C11H14N2O (space group C2/c) by r2SCAN+rVV10 -> E_form -0.11 eV/atom